Calculated properties

## chalcopyrite magnesium silicon diphosphide
ensemble Monte Carlo (on r2SCAN's valleys corrected by HSE06) results
drift velocity of electrons at 100 kV/cm and 600 K: 0.97 10⁷ cm/s